Simulation summary

According to harmonic transition-state theory on optB88-vdW//rev-vdW-DF2, the decomposition of chemisorbed or physisorbed SiClCH3 to surface-bound SiCH3 and Cl on Ni/Si-terminated NiSi(111) (remark: the same calculation in rev-vdW-DF2 missed its lab check on barriers) has a log10 of the forward rate constant in s⁻¹ (200 °C) of 8.9, a log10 of the forward rate constant in s⁻¹ (300 °C) of 9.6, a log10 of the forward rate constant in s⁻¹ (400 °C) of 10.0 and a log10 of the backward rate constant in s⁻¹ (300 °C, per site at unit coverages) of 2.9.
According to DFT-r2SCAN, Ir in Fm-3m (under a constant hydrostatic pressure of 4 GPa, in tension along [100], other stresses relaxed, stress and strain counted from the hydrostatic state) has a strain enthalpy (at 1% tensile strain) of 2.2 meV/atom, a strain enthalpy (at 2.5% tensile strain) of 13.6 meV/atom, a strain enthalpy (at 5% tensile strain) of 52.7 meV/atom, a strain enthalpy (at 7.5% tensile strain) of 113.3 meV/atom and a strain enthalpy (at 10% tensile strain) of 191.4 meV/atom.